CaZn(TeO3)2 [C2/c] | r2SCAN+rVV10 shifted to the HSE06 gap | E_onset (direct absorption, α = 1/μm) 4.60 eV | calculated absorption onset energy minus bandgap 0.15 eV | E_onset (direct absorption, α = 10/μm) 4.96 eV | direct contribution to the absorption coefficient at 589 nm 0.00 per μm | theoretical maximum power conversion efficiency of a 0.5 μm thick solar cell from direct absorption 0.0 %
yttrium palladium sulfide (Y7PdS5) [Cmcm] | r²SCAN | yttrium 4d density of states at the Fermi energy per eV per yttrium atom 0.65 | palladium 4d density of states at the Fermi energy per eV per palladium atom 0.16 | sulfur 3p density of states at the Fermi energy per eV per sulfur atom 0.068
sodium thallium lanthanum chloride (NaTlLaCl5) [C2/c] | r2SCAN+rVV10 | volume per atom 31.7 Å^3/atom
scandium phosphide (Sc3P) [Cmcm] | r²SCAN | mean Bader atomic volume of scandium 17.8 Å3 | mean Bader atomic volume of phosphorus 28.9 Å3
strontium aluminum germanide (Sr2AlGe3) [Fmmm] | r²SCAN | σ_abs/V for a small spherical nanoparticle in water at λ = 400–700 nm 16 μm²/μm³ | σ_abs/V for a small spherical nanoparticle in water at λ = 700–1350 nm 9.0 μm²/μm³
strontium calcium lanthanum telluride (Sr2CaLaTe4) [P2/m] | r2SCAN+rVV10 | elastic constant C11 74.9 GPa | elastic constant C12 22.3 GPa | elastic constant C13 31.8 GPa | elastic constant C22 75.8 GPa | elastic constant C23 32.9 GPa | elastic constant C33 65.4 GPa
YCmSe3 [Cmcm] | r2SCAN+rVV10 | electron DOS effective mass 0.66 m_e | N_c at 300 K 1.3e+19 per cm³ | gap to the next-higher conduction band in the same spin channel 0.29 eV | m_h* 0.60 m_e | density-of-states mass m_d* for holes 0.74 m_e | effective density of states in the valence band at 300 K 1.6e+19 per cm³
MgHf4Ru5 [P4/mmm] | r²SCAN | hafnium 5d density of states at the Fermi energy per eV per hafnium atom 0.25 | ruthenium 4d density of states at the Fermi energy per eV per ruthenium atom 0.33
CuS2O7 [P-1] | r²SCAN | distance to the convex hull 0.0 meV/atom | atomization energy per atom 4.18 eV atom⁻¹ | mass density 2.91 g cm⁻³
lanthanum nickel copper arsenide (La2Ni3CuAs4) [P-4m2] | r²SCAN | normalized first moment of the occupied Cu 3d projected density of states about E_F -3.46 eV | number of electrons in occupied 4s states per As atom 1.6 | normalized first moment of the occupied As 4s projected density of states about E_F -11.66 eV | number of electrons in occupied 4p states per As atom 3.7 | normalized first moment of the occupied As 4p projected density of states about E_F -4.02 eV
SrCaY2In4 intermetallic [R-3m] | r²SCAN | strontium 4d density of states at the Fermi energy per eV per strontium atom 0.44 | calcium 3d density of states at the Fermi energy per eV per calcium atom 0.34 | yttrium 4d density of states at the Fermi energy per eV per yttrium atom 0.73 | indium 5s density of states at the Fermi energy per eV per indium atom 0.045 | indium 5p density of states at the Fermi energy per eV per indium atom 0.36
lanthanum cerium uranium oxide (LaCe2UO8) [Pmmm] | HSE06 | calculated band-gap energy 2.18 eV